Simulation summary

r2SCAN+D3 predicts that fluorite-type SrCl₂ (#225) has a magnetic moment of 0.0 μB per atom.

r2SCAN+U predicts that monoclinic Cr₂Li₉F₁₅ (#12) (remark: the magnetic order is undecided) has a magnetic moment of 0.2 μB per atom.

GGA-PBEsol predicts that tetragonal Rh₂CaP₂ (#139) has a magnetic moment of 0.0 μB per atom.

r²SCAN predicts that tetragonal BeCaSi (#129) has a magnetic moment of 0.0 μB per atom.

r²SCAN predicts that trigonal Al₂Ga₂Na (#164) has a magnetic moment of 0.0 μB per atom.

r2SCAN+rVV10 gives orthorhombic ZnBr₃Cl (#51) a magnetic moment of 0.0 μB per atom.

GGA-PBEsol predicts that orthorhombic Mg₄SrSb (#63) has a magnetic moment of 0.0 μB per atom.

r²SCAN predicts that Hg2In4SeS7 (R3m) has a magnetic moment of 0.0 μB per atom.

r2SCAN+rVV10 gives orthorhombic TaCuRb₂S₄ (#70) a magnetic moment of 0.0 μB per atom.

r²SCAN predicts that Zr4RuOsSi4 (Cm) has a magnetic moment of 0.0 μB per atom.

r2SCAN+rVV10 predicts that cubic Ge₂₃Si₄ (#227) has a magnetic moment of 0.0 μB per atom.

r2SCAN+rVV10 gives CsAgCl2 (P4/nmm) a magnetic moment of 0.0 μB per atom.

r²SCAN predicts that hexagonal Tl₂CuMg₃Ca₃ (#189) has a magnetic moment of 0.0 μB per atom.

r²SCAN predicts that monoclinic FeP₄ (#14) has a magnetic moment of 0.0 μB per atom.

r²SCAN gives orthorhombic BeCN₂ (#42) a magnetic moment of 0.0 μB per atom.

r²SCAN gives tetragonal Rh₂NbB₂ (#127) a magnetic moment of 0.0 μB per atom.

r2SCAN+rVV10 gives orthorhombic GeIBr (#62) a magnetic moment of 0.0 μB per atom.

r2SCAN+rVV10 gives orthorhombic NbCa₂O₃N (#19) a magnetic moment of 0.0 μB per atom.

r²SCAN predicts that cubic CuPt₇Zr₄Sc₄ (#215) has a magnetic moment of 0.0 μB per atom.

r2SCAN+rVV10 predicts that rhombohedral YLaON (#160) has a magnetic moment of 0.0 μB per atom.

r2SCAN+rVV10 predicts that triclinic TiSrCl₆ (#1) has a magnetic moment of 0.0 μB per atom.

r²SCAN predicts that tetragonal Al₈CuPt₃ (#139) has a magnetic moment of 0.0 μB per atom.

r²SCAN gives HfBeB (P63/mmc) a magnetic moment of 0.0 μB per atom.

r2SCAN+rVV10 gives tetragonal AlAgTe₂ (#115) a magnetic moment of 0.0 μB per atom.

r²SCAN gives hexagonal BiAuCa (#189) a magnetic moment of 0.0 μB per atom.

r²SCAN predicts that tetragonal Al₂RuMn (#123) has a magnetic moment of 0.0 μB per atom.

r²SCAN predicts that orthorhombic Re₂ErSiC (#63) (remark: 4f moments left out) has a magnetic moment of 0.0 μB per atom.

r²SCAN gives orthorhombic CuLa₂ (#63) a magnetic moment of 0.1 μB per atom.

r²SCAN predicts that rhombohedral Ga₂MgGeO₆ (#146) has a magnetic moment of 0.0 μB per atom.

r2SCAN+rVV10 gives monoclinic K₂Ti₂O₅·2H₂O (#12) a magnetic moment of 0.0 μB per atom.

r²SCAN predicts that BaHfN2 (P4/nmm) has a magnetic moment of 0.0 μB per atom.

r²SCAN predicts that RbKSiO3 (P21) has a magnetic moment of 0.0 μB per atom.